According to harmonic transition-state theory on r2SCAN+rVV10//rev-vdW-DF2, CH3CH2OH* → CH3CHOH* + H* on Rh(111) precovered with 9.9 F/nm² (1.01 nm² surface supercell) (remark: the same calculation in rev-vdW-DF2 missed its lab check on clean surfaces' barriers; includes a transfer of charge that depends on the cell, and is probably overstated; the slab's lower magnetic state isn't used) has a log10 of the site-normalized backward rate constant in s⁻¹ at unit coverages, 300 °C of 2.3.
According to harmonic transition-state theory on r2SCAN+rVV10//rev-vdW-DF2, the reaction SiH4* + Cl* → SiH3* + HCl* on Ni-terminated δ-Ni2Si(100) (axes b < a < c) precovered with 5.7 Cl per nm² (1.05 nm² surface supercell) (remark: the same calculation in rev-vdW-DF2 missed its lab check on clean surfaces' barriers; an adsorbed state may be short-lived; the barrier may be too high, as the path starts above the reactants' lowest state) has a log10 of the site-normalized backward rate constant in s⁻¹ at unit coverages, 300 °C of 1.3.